At the r2SCAN ΔSCF level, the nearest metal to an H on metal at an O vacancy holding two H (charge +2) in amorphous In-Ga oxide (In:Ga = 1:1) (remark: not checked against measurements; a learned potential made the glass; some sites aren't minima in HSE06) shows a 1σ of the Ga 2p CLS (N = 7 sites with Ga as that atom) of 0.28 eV.